Simulation summary

1. strontium [Fm-3m]: PBE elastic constant C11 19.98 GPa, elastic constant C12 24.03 GPa; vs experiment: C11 = 14.7 GPa (single crystal, 298 K), C12 = 9.9 GPa (single crystal, 298 K)
2. CsCl-type MgPd [Pm-3m]: PET-OMAD-S (machine-learned potential) elastic constant C11 91.06 GPa, elastic constant C12 100.3 GPa, elastic constant C44 62.77 GPa